the gas-phase ion-pair formation e⁻ + Hf(MeCp)(NMe2) → Hf(NMe2)⁺ + MeCp⁻ + e⁻ was studied in B2GP-PLYP-D3(BJ)//ωB97X-D3(BJ) (remark: not checked against measurements; a ground state's spin is unsure), where its thermochemical onset at 0 K equals 8.36 eV.
The reaction H* + H* → H2(g) (recombinative desorption; both atoms leave one Si atom) with both atoms from the first of two neighbouring top atoms that aren't dimerised (SiH-H and SiH-H) on H-covered Si(001)-2×1, strained by −1.5% in its plane (2.29 nm² cell) was studied in ωB97M-V//r²SCAN+rVV10 (remark: not checked against measurements), where its ΔE$_{rxn}$ (separated products) equals 1.84 eV, its ΔE(ads. products), pre-desorption reaction energy equals 1.78 eV and its E$_{des}$ of the gaseous product equals 0.07 eV.